With r²SCAN+rVV10 shifted to the HSE06 gap, we obtain for Ge(SO4)2·2H2O [P21/c] an onset of direct absorption at 1 per μm of 6.94 eV, a calculated onset above band gap of 0.49 eV, an onset of direct absorption at 10 per μm of 7.32 eV, a direct absorption at 589 nm of 0.00 per μm and an efficiency of an ideal solar cell 0.5 μm thick by direct absorption of 0.0 %.
With r²SCAN shifted to the HSE06 gap, we obtain for SrHBr [P4/nmm] an onset of direct absorption at 1 per μm of 5.29 eV, a calculated onset above band gap of 0.43 eV, an onset of direct absorption at 10 per μm of 5.91 eV, a direct absorption at 589 nm of 0.00 per μm and an efficiency of an ideal solar cell 0.5 μm thick by direct absorption of 0.0 %.
Calculations on TbNbO4 [C2/c] with r²SCAN shifted to the HSE06 gap (remark: 4f levels left out) yield an onset of direct absorption at 1 per μm of 5.38 eV, a calculated onset above band gap of 0.14 eV, an onset of direct absorption at 10 per μm of 5.69 eV, a direct absorption at 589 nm of 0.00 per μm and an efficiency of an ideal solar cell 0.5 μm thick by direct absorption of 0.0 %.
With r²SCAN+U shifted to the HSE06 gap, we obtain for FeF2 [Pbcn] an onset of direct absorption at 1 per μm of 4.26 eV, a calculated onset above band gap of 0.75 eV, an onset of direct absorption at 10 per μm of 6.12 eV, a direct absorption at 589 nm of 0.00 per μm and an efficiency of an ideal solar cell 0.5 μm thick by direct absorption of 0.0 %.
With r²SCAN shifted to the HSE06 gap, we obtain for scandium tellurite [P63/m] an onset of direct absorption at 1 per μm of 5.43 eV, a calculated onset above band gap of 0.23 eV, an onset of direct absorption at 10 per μm of 5.76 eV, a direct absorption at 589 nm of 0.00 per μm and an efficiency of an ideal solar cell 0.5 μm thick by direct absorption of 0.0 %.
Calculations on FrPaF6 (francium protactinium fluoride) [R-3] with r²SCAN shifted to the HSE06 gap yield an onset of direct absorption at 1 per μm of 6.93 eV, a calculated onset above band gap of 0.30 eV, an onset of direct absorption at 10 per μm of 7.82 eV, a direct absorption at 589 nm of 0.00 per μm and an efficiency of an ideal solar cell 0.5 μm thick by direct absorption of 0.0 %.
Calculations on C3HAg2N3O3 [C2/c] with r²SCAN+rVV10 shifted to the HSE06 gap yield an onset of direct absorption at 1 per μm of 3.72 eV, a calculated onset above band gap of 0.04 eV, an onset of direct absorption at 10 per μm of 3.73 eV, a direct absorption at 589 nm of 0.00 per μm and an efficiency of an ideal solar cell 0.5 μm thick by direct absorption of 0.5 %.
With r²SCAN shifted to the HSE06 gap, we obtain for zinc sulphate [Pmn21] an onset of direct absorption at 1 per μm of 7.46 eV, a calculated onset above band gap of 1.23 eV, an onset of direct absorption at 10 per μm of 8.01 eV, a direct absorption at 589 nm of 0.00 per μm and an efficiency of an ideal solar cell 0.5 μm thick by direct absorption of 0.0 %.
Calculations on CsTiF4 [P4/nmm] with r²SCAN+U shifted to the HSE06 gap yield an onset of direct absorption at 1 per μm of 5.36 eV, a calculated onset above band gap of 1.83 eV, an onset of direct absorption at 10 per μm of 5.39 eV, a direct absorption at 589 nm of 0.00 per μm and an efficiency of an ideal solar cell 0.5 μm thick by direct absorption of 0.0 %.
Calculations on Ca5SnS6 [C2/m] with r²SCAN shifted to the HSE06 gap yield an onset of direct absorption at 1 per μm of 3.23 eV, a calculated onset above band gap of 0.56 eV, an onset of direct absorption at 10 per μm of 3.83 eV, a direct absorption at 589 nm of 0.00 per μm and an efficiency of an ideal solar cell 0.5 μm thick by direct absorption of 2.2 %.
Calculations on Zr2ON2 [P1] with r²SCAN shifted to the HSE06 gap yield an onset of direct absorption at 1 per μm of 3.39 eV, a calculated onset above band gap of 0.45 eV, an onset of direct absorption at 10 per μm of 3.95 eV, a direct absorption at 589 nm of 0.00 per μm and an efficiency of an ideal solar cell 0.5 μm thick by direct absorption of 1.9 %.
With r²SCAN+rVV10 shifted to the HSE06 gap, we obtain for C11H12ClN3S2 [P-1] an onset of direct absorption at 1 per μm of 3.41 eV, a calculated onset above band gap of 0.07 eV, an onset of direct absorption at 10 per μm of 3.41 eV, a direct absorption at 589 nm of 0.00 per μm and an efficiency of an ideal solar cell 0.5 μm thick by direct absorption of 1.6 %.
With r²SCAN shifted to the HSE06 gap, we obtain for CaH2P4O12 [P21/c] an onset of direct absorption at 1 per μm of 8.42 eV, a calculated onset above band gap of 0.64 eV, an onset of direct absorption at 10 per μm of 9.71 eV, a direct absorption at 589 nm of 0.00 per μm and an efficiency of an ideal solar cell 0.5 μm thick by direct absorption of 0.0 %.
With r²SCAN+U shifted to the HSE06 gap, we obtain for Na2FeSnF6 (sodium iron tin fluoride) [P1] an onset of direct absorption at 1 per μm of 3.98 eV, a calculated onset above band gap of 0.55 eV, an onset of direct absorption at 10 per μm of 4.69 eV, a direct absorption at 589 nm of 0.00 per μm and an efficiency of an ideal solar cell 0.5 μm thick by direct absorption of 0.2 %.
With r²SCAN shifted to the HSE06 gap, we obtain for K4V(CN)6 [P21/c] an onset of direct absorption at 1 per μm of 3.24 eV, a calculated onset above band gap of 0.31 eV, an onset of direct absorption at 10 per μm of 4.99 eV, a direct absorption at 589 nm of 0.00 per μm and an efficiency of an ideal solar cell 0.5 μm thick by direct absorption of 0.7 %.
With r²SCAN+rVV10 shifted to the HSE06 gap, we obtain for KPdCl3 (potassium palladium chloride) [C2/m] an onset of direct absorption at 1 per μm of 3.47 eV, a calculated onset above band gap of 0.41 eV, an onset of direct absorption at 10 per μm of 4.35 eV, a direct absorption at 589 nm of 0.00 per μm and an efficiency of an ideal solar cell 0.5 μm thick by direct absorption of 1.6 %.
Calculations on KTaBr3Cl3 [R3m] with r²SCAN+rVV10 shifted to the HSE06 gap yield an onset of direct absorption at 1 per μm of 2.95 eV, a calculated onset above band gap of 0.04 eV, an onset of direct absorption at 10 per μm of 3.23 eV, a direct absorption at 589 nm of 0.00 per μm and an efficiency of an ideal solar cell 0.5 μm thick by direct absorption of 5.2 %.
Calculations on Na2CaVO(PO4)2 [Pnma] with r²SCAN+U shifted to the HSE06 gap yield an onset of direct absorption at 1 per μm of 4.16 eV, a calculated onset above band gap of 0.11 eV, an onset of direct absorption at 10 per μm of 6.29 eV, a direct absorption at 589 nm of 0.00 per μm and an efficiency of an ideal solar cell 0.5 μm thick by direct absorption of 0.0 %.
Calculations on Ca6N3HI2 [P-3m1] with r²SCAN shifted to the HSE06 gap yield an onset of direct absorption at 1 per μm of 3.39 eV, a calculated onset above band gap of 0.26 eV, an onset of direct absorption at 10 per μm of 3.66 eV, a direct absorption at 589 nm of 0.00 per μm and an efficiency of an ideal solar cell 0.5 μm thick by direct absorption of 1.7 %.
With r²SCAN+rVV10 shifted to the HSE06 gap, we obtain for Rb3NdDy2S6 (rubidium neodymium dysprosium sulfide) [C2/m] (remark: 4f levels left out) an onset of direct absorption at 1 per μm of 3.74 eV, a calculated onset above band gap of 0.58 eV, an onset of direct absorption at 10 per μm of 3.83 eV, a direct absorption at 589 nm of 0.00 per μm and an efficiency of an ideal solar cell 0.5 μm thick by direct absorption of 0.4 %.
With r²SCAN shifted to the HSE06 gap, we obtain for Pr2Be2GeO7 [P-421m] (remark: 4f levels left out) an onset of direct absorption at 1 per μm of 6.28 eV, a calculated onset above band gap of 0.19 eV, an onset of direct absorption at 10 per μm of 6.80 eV, a direct absorption at 589 nm of 0.00 per μm and an efficiency of an ideal solar cell 0.5 μm thick by direct absorption of 0.0 %.
With r²SCAN+rVV10 shifted to the HSE06 gap, we obtain for CH7N5O3 [P-1] an onset of direct absorption at 1 per μm of 5.39 eV, a calculated onset above band gap of 0.18 eV, an onset of direct absorption at 10 per μm of 5.49 eV, a direct absorption at 589 nm of 0.00 per μm and an efficiency of an ideal solar cell 0.5 μm thick by direct absorption of 0.0 %.
Calculations on Zn3Fe2(SeO3)6 [P21/c] with r²SCAN+U shifted to the HSE06 gap yield an onset of direct absorption at 1 per μm of 3.62 eV, a calculated onset above band gap of 0.05 eV, an onset of direct absorption at 10 per μm of 3.84 eV, a direct absorption at 589 nm of 0.00 per μm and an efficiency of an ideal solar cell 0.5 μm thick by direct absorption of 0.8 %.
With r²SCAN+rVV10 shifted to the HSE06 gap, we obtain for GdFe(CN)6·4H2O [Cmcm] an onset of direct absorption at 1 per μm of 3.04 eV, a calculated onset above band gap of 0.26 eV, an onset of direct absorption at 10 per μm of 4.54 eV, a direct absorption at 589 nm of 0.00 per μm and an efficiency of an ideal solar cell 0.5 μm thick by direct absorption of 1.9 %.